rSCAN predicts that GaAlNAs (P3m1) (-3% biaxial strain in the (0001) plane, other dimensions held) has a density of states within about 0.2 eV of the Fermi level of 0.113 states/eV per atom. DFT (PBEsol) predicts that Ti3Nb2N5 (R-3m) (+1.6% biaxial strain in the (10-10) plane) has a density of states within about 0.2 eV of the Fermi level of 0.420 states/eV per atom, an energy relative to the unstrained cell of 8.824 meV/atom and a mean in-plane stress, positive in tension of 8.802 GPa. DFT (PBEsol) gives ZrTiN2 (R-3m) a density of states within about 0.2 eV of the Fermi level of 0.386 states/eV per atom and a mean Fermi velocity of 7.024 10⁵ m/s. r2SCAN+SOC gives LuOs3B2 (P6/mmm) (+0.8% biaxial strain in the (10-10) plane) a density of states within about 0.2 eV of the Fermi level of 0.518 states/eV per atom. rev-vdW-DF2 predicts that Ge2InSbTe5 (P3m1) (-0.8% uniaxial strain along [1-100]) has a density of states within about 0.2 eV of the Fermi level of 0.330 states/eV per atom, an energy relative to the unstrained cell of 0.295 meV/atom and a uniaxial stress, positive in tension of -0.362 GPa. GFN1-xTB (tight binding) gives Si3C (P-4m2) (+1.2% biaxial strain in the (001) plane) a density of states within about 0.2 eV of the Fermi level of 0.130 states/eV per atom, an energy relative to the unstrained cell of 2.727 meV/atom and a mean in-plane stress, positive in tension of 2.348 GPa. DFT (PBEsol) predicts that Ca3In (Fm-3m) has a density of states within about 0.2 eV of the Fermi level of 0.689 states/eV per atom and a mean Fermi velocity of 4.103 10⁵ m/s. DFT (PBE) predicts that AgPd3Zn4 (R-3m) has a density of states within about 0.2 eV of the Fermi level of 0.369 states/eV per atom.